Computed values

tetragonal Y2MnIr4Si3 (yttrium manganese iridium silicide) (P-4m2) by r²SCAN => number of 4d electrons per yttrium atom in filled states 2.0, EF-referenced center of mass of the occupied Y 4d partial DOS -2.99 eV, number of 3d electrons per manganese atom in filled states 5.6, EF-referenced center of mass of the occupied Mn 3d partial DOS -2.84 eV, number of 5d electrons per iridium atom in filled states 8.1, EF-referenced center of mass of the occupied Ir 5d partial DOS -3.41 eV
orthorhombic Ir2PdZn8 intermetallic (Immm) by r²SCAN (remark: metallic, and in good metals electrons carry most of the heat) => bulk-to-shear modulus ratio 4.21, longitudinal elastic wave velocity (vl) 4.15 km s⁻¹, S-wave velocity VS 1.76 km s⁻¹, mean sound speed 1.99 km s⁻¹, T_Debye 244 K, minimum lattice thermal conductivity 0.72 W/mK
monoclinic LaPu2O6 (lanthanum plutonium oxide) (Cm) by r2SCAN+U => number of 5f electrons per plutonium atom in filled states 4.7, normalized first moment of the occupied Pu 5f projected density of states about the VBM -1.60 eV, number of 2p electrons per oxygen atom in filled states 4.6, normalized first moment of the occupied O 2p projected density of states about the VBM -2.44 eV
Li6NpO6 (R-3m) by r2SCAN shifted to the HSE06 gap => direct optical absorption onset E_onset at 1 μm⁻¹ 5.07 eV, calculated absorption onset energy minus bandgap 0.75 eV, direct optical absorption onset E_onset at 10 μm⁻¹ 5.43 eV, direct-transition absorption coefficient α(589 nm) 0.00 per μm, ideal solar cell efficiency for a 0.5 μm thick absorber with direct absorption only 0.0 %
triclinic C9H12O4 (P1) by r2SCAN+rVV10 => avg. Bader vol. (C) 7.9 Å3, avg. Bader vol. (H) 6.1 Å3, avg. Bader vol. (O) 15.2 Å3
monoclinic LaTiSi2O7 (C2) by r2SCAN+U => effective valence band density of states (300 K) 1.8e+21 cm⁻³, splitting between the top valence band and the next same-spin band 2.38 eV, absolute energy difference between the majority- and minority-spin VBMs 2.44 eV
orthorhombic MgRu6Ga5 intermetallic (Immm) by r²SCAN => Drude plasma energy ħΩ_p 5.55 eV, vF,rms 4.51 ×10⁵ m/s, product of electrical resistivity ρ and carrier mean free path λ 8.12 ×10⁻¹⁶ Ω m², lowest plasma frequency ωp 5.21 eV, maximum plasma energy ħω_p 5.92 eV, ρ0λ along the best axis 7.37 ×10⁻¹⁶ Ω m²
monoclinic Rb2Ir3S6 (rubidium iridium sulfide) (C2/m) by r²SCAN => nearest-neighbour bond length d(Ir–S) 2.39 Å, nearest-neighbour bond length d(Rb–S) 3.27 Å
rhombohedral CoGeTe3 (R-3) by r2SCAN+rVV10 => energy separation between the two highest valence bands 0.05 eV
Sr2Ca6Ir (Fm-3m) by r²SCAN => interband contribution to ε2 at 0.5 eV 69, interband contribution to ε2 at 0.75 eV 34, interband contribution to ε2 at 1 eV 24, interband contribution to ε2 at 1.25 eV 16, interband contribution to ε2 at 1.5 eV 8.2, interband contribution to ε2 at 2 eV 5.9
trigonal Sc3P2Se (P-3m1) by r²SCAN => shear modulus of elasticity 68.1 GPa, elastic modulus (E) 165 GPa, Poisson's ratio 0.21, ρ 3.95 g/cm3, B 96.7 GPa, A^U 0.26
monoclinic Ba3SrCa2Te6 (barium strontium calcium telluride) (C2/m) by r2SCAN+rVV10 => V/N 38 Å3/atom
monoclinic Zr6As2O (C2/m) by r²SCAN => ΔEf -1.3 eV atom⁻¹
orthorhombic Hf4ZrN6 (hafnium zirconium nitride) (Cmcm) by r²SCAN => C_abs/V of a small sphere in water (400–700 nm) 14 μm²/μm³, C_abs/V of a small sphere in water (700–1350 nm) 14 μm²/μm³
monoclinic Y2MgIrO6 (yttrium magnesium iridium oxide) (P21/c) by r²SCAN => bulk elastic modulus 181 GPa
monoclinic TiNb4Al intermetallic (P21/m) by r²SCAN => Drude plasma energy ħΩ_p 3.57 eV, vF,rms 2.91 ×10⁵ m/s, product of electrical resistivity ρ and carrier mean free path λ 12.2 ×10⁻¹⁶ Ω m², lowest plasma frequency ωp 3.40 eV, maximum plasma energy ħω_p 3.78 eV, ρ0λ along the best axis 11.7 ×10⁻¹⁶ Ω m²